crystal & system & method & remark & result \\
\hline
F at the symmetric [1$\bar{2}$10] tilt grain boundary with (10$\bar{1}$1) boundary plane in hcp Ru & one impurity atom per 0.66 nm² & GGA-PBEsol & only its sign in r2SCAN was checked against measurements & Rice-Wang embrittlement energy per solute atom, signed negative for embrittlers and positive for cohesion enhancers, solute not redistributed after cleavage -3.21 eV \\
Cu at the Σ3 (111)[1-10] symmetric tilt grain boundary in bcc Mo & one solute atom per 0.69 nm² & GGA-PBEsol & only its sign in r2SCAN was checked against measurements & Rice-Wang change in work of separation per solute atom, solute at its most stable site on either fracture surface (negative if embrittling) -0.32 eV \\